| Crystal | Space group | Theory | Remark | ΔEf [eV per atom] |
|---|---|---|---|---|
| CdZrO3 | #155 | PW91 | doubtful: it includes the strain energy of another functional's geometry | -2.44 |
| 1T-LiTiS2 | P-3m1 | PBEsol | - | -1.52 |